r²SCAN+rVV10 gives W₂S₅ (tungsten sulfide) (space group P3m1, trigonal) a net spin moment of 0.00 Bohr magnetons per atom.
r²SCANh gives CsCl-type cesium iodide (space group Pm3̄m, cubic) a net spin moment of 0.00 Bohr magnetons per atom.
r²SCAN+rVV10 gives Co2NiCu3As3 (space group P21/m) (remark: the magnetic order is undecided) a net spin moment of 0.08 Bohr magnetons per atom.
r²SCAN gives TaCoSi₂ (tantalum cobalt silicide) (space group Cmce, orthorhombic) a net spin moment of 0.00 Bohr magnetons per atom.
r²SCAN+rVV10 gives Zr₂SnS₆ (zirconium tin sulfide) (space group C2/m, monoclinic) a net spin moment of 0.00 Bohr magnetons per atom.
r²SCAN gives Y2ZrO5 (space group Pnma) a net spin moment of 0.00 Bohr magnetons per atom.
HSE gives CaCu₃CoGe₂TaO₁₂ (space group P1̄, triclinic) (remark: the magnetic order is undecided) a net spin moment of 0.05 Bohr magnetons per atom.
r²SCAN predicts that Rb₃AgO(NO₃)F (space group P6̄, hexagonal) has a net spin moment of 0.00 Bohr magnetons per atom.
r²SCAN predicts that SmFe4B (space group P6/mmm) (remark: 4f moments left out) has a net spin moment of 1.41 Bohr magnetons per atom.
r²SCAN+U gives K4LiTi5F20 (space group Cmmm) (remark: the magnetic order is undecided) a net spin moment of 0.03 Bohr magnetons per atom.
r²SCAN gives CsNi₃Ag₅ intermetallic (space group P4/nmm, tetragonal) (remark: the magnetic order is undecided) a net spin moment of 0.23 Bohr magnetons per atom.
r²SCAN gives CaTiVCoCu (space group Cmcm, orthorhombic) a net spin moment of 0.23 Bohr magnetons per atom.
r²SCAN gives BaPdAl₂O₅ (barium palladium aluminum oxide) (space group P2₁/c, monoclinic) a net spin moment of 0.00 Bohr magnetons per atom.
HSEsol gives Li₄HgS₃ (lithium mercury sulfide) (space group Amm2, orthorhombic) a net spin moment of 0.00 Bohr magnetons per atom.
r²SCAN+rVV10 predicts that NiHfSe₄ (nickel hafnium selenide) (space group P3̄m1, trigonal) has a net spin moment of 0.00 Bohr magnetons per atom.
r²SCAN+rVV10 predicts that BeNiHfS₄ (beryllium nickel hafnium sulfide) (space group P4₁22, tetragonal) has a net spin moment of 0.00 Bohr magnetons per atom.